First-principles data

PtCu₅Zn₆ intermetallic [No. 71], neutral Cu-on-Zn antisite defect (next to 7 Cu, 1 Pt and 4 Zn), 36-atom supercell, referenced to the pure elements by HSE06 hybrid DFT (remark: doubtful: it includes the strain energy of another functional's geometry) → formation enthalpy 0.12 eV
IrSF, sheet by r2SCAN meta-GGA → calculated largest Eg near the Fermi energy 2.166 eV, calculated energy separation between the highest filled and lowest empty states 2.166 eV
B1 indium(III) phosphide, Mg replacing In, 1 of 16 replaced by r2SCAN meta-GGA (remark: doubtful) → substitutional energy -0.49 eV
stannite copper cadmium tin selenide [No. 121], Co replacing Cu, 1 of 8 replaced by r2SCAN meta-GGA → substitutional energy 0.64 eV
Rb3PoH [R-3m], neutral H vacancy, 35-atom cell, from the pure elements by DFT-LDA (remark: doubtful: it includes the strain energy of another functional's geometry) → formation enthalpy 1.52 eV
ordered Zr₀.₅Ti₀.₅N [No. 141] by DFT-LDA → electronic DOS in a window of about ±0.4 eV centered on the Fermi energy 0.426 states/eV per atom
rhombohedral potassium niobium oxide, Mg replacing Nb, x_Mg = 14.3% by RS-DDH (remark: doubtful: the moment doesn't fit the electron count, so bands are partly filled on this k-mesh) → calculated largest Eg near the Fermi energy 3.259 eV, calculated energy separation between the highest filled and lowest empty states 0.000 eV, net μ_spin per cell 1.5 μB, maximum atom-resolved spin moment 0.092 μB
niobium telluride (Nb₂Te) [No. 129], neutral Nb-on-Te antisite defect, supercell size: 24 atoms by r²SCAN+D3(BJ) → electronic DOS in a window of about ±0.4 eV centered on the Fermi energy 0.632 states/eV per atom
BaBi₅ intermetallic [No. 71], (100) slab, 10.1-Å-thick slab by WC → vacuum work function 3.57 eV
CePd₂In intermetallic [No. 194] by mBEEF → magnetic moment per atom 0.26 μB/atom
strontium telluride (SrTe₂) [No. 140], (100) slab, 6.9-Å-thick slab by DFT (PBEsol) → calculated band gap 1.23 eV
ordered Ta₃Te₀.₅S₁.₅ [No. 38] by r²SCAN+D3(BJ) → crystal density 11.54 g/cm³, average nearest-neighbor distance 2.597 Å, a 4.700 Å, unit-cell edge length b 4.698 Å, c 17.07 Å, average distance between Te and its 5 nearest neighbours 2.980 Å